{"compound": "clean (110) surface of GaSb", "system": "etch step (*Sb)2(*SbBr)GaBr → the surface without it + GaBr(g) (GaBr leaving; once the site has reacted with 1 Br2), surface area of 1.58 nm² per cell", "method": "r2SCAN+rVV10", "remark": "it's only for a move to another site; the saddle may be that of another motion", "Ga-Sb distance at the transition state (a bond that the reaction breaks, shortest of 3) [Å]": 2.94, "Ga-Sb distance at the transition state (a bond that the reaction breaks, longest of 3) [Å]": 5.16, "lower bound on the transition state's imaginary frequency [cm-1]": 87}